First-principles data

DFT (LDA) predicts that ordered CuZn0.5Cd0.5GaS3 [P1] (under biaxial strain of +1.2% in the (001) plane) has an average electron effective mass of 0.11 m_0.